Simulation summary

Compound & Symmetry & System & experiment & Functional & Remark & Result \\
\hline
1T-TiSe$_{2}$ & - & nanosheet, N = 4 layers & - & PBE+D3(BJ) & - & cleavage energy 0.61 J/m2 \\
3C-AlN & - & Zn$_\text{Al}$ defect, 12.5% Zn doping & - & r²SCAN & - & total spin moment per cell 1 Bohr magnetons; highest spin magnetic moment among all atomic sites 0.101 Bohr magnetons \\
O4 Si1 Sn1 & #65 & Bi$_\text{Sn}$ defect, substituted fraction x = 1/8 & - & GGA-PBEsol & - & lattice parameter a 6.309 Å; lattice parameter b 6.477 Å; c lattice constant 2.969 Å; average distance from the impurity site to the 6 nearest atoms 2.157 Å; relative change in volume per atom 1.861 % \\
orthorhombic NiGe & Pnma & (010) surface, 5.2 Å film & - & GGA-PBE & - & average nearest-neighbor distance 2.333 Å; geometric slab thickness excluding atomic radii 3.359 Å; shortest interatomic distance d$_{min}$ 2.330 Å \\
antiperovskite Ca$_{3}$PbO & #221 & - & - & LDA & - & K$_{0}$ 66 GPa \\
Nb2O5 & Pmmn & (010) surface, 12.9 Å film & Nb2O5 (phase not stated): electron affinity = 4.25 eV (from conduction band minimum versus vacuum) & GGA-PBEsol & - & conduction band minimum below the vacuum level 4.46 eV \\
Ge1 S2 Se2 Sn1 & #6 & nanosheet, N = 3 layers & - & vdW-DF-cx & doubtful & ionization energy 5.60 eV \\
Al1 As1 Ga1 N1 & #156 & (11-20) slab, 7.1 Å thick layer & - & GGA-PBEsol & - & ionization energy 5.00 eV \\
ScTaB4 & Pmmm & - & - & GGA-PBE & - & DOS within ~0.4 eV of E$_{F}$ 0.116 states/eV per atom \\
GaAlP2 & P3m1 & (11-20) surface, 7.7 Å film & - & HSE06@PBE & - & conduction band minimum below the vacuum level 3.58 eV \\
Al3 Cu1 & #221 & - & - & r²SCAN & - & V/N 14.7 Å³/atom \\
Nb1 Se4 W1 & #187 & - & - & optB88-vdW & - & DOS within ~0.4 eV of E$_{F}$ 0.402 states/eV per atom \\
Re1 Si4 V1 & #12 & (100) slab, 3.9 Å thick layer & - & PET-OMat-S (machine-learned potential) & - & specific surface energy 2.22 J/m2 \\
GeSi3 & R3m & neutral Si vacancy (next to 1 Ge and 3 Si), 28-atom cell, Ge-rich & - & GGA-PBEsol & - & defect formation energy 3.52 eV \\
Mo1 Nb1 Se4 & #8 & nanosheet, N = 3 layers & - & LDA & - & electron work function 5.82 eV \\
rocksalt ZrN & - & H$_\text{i}^{0}$ defect, 54-atom host supercell & - & GGA-PBE & - & DOS within ~0.4 eV of E$_{F}$ 0.319 states/eV per atom \\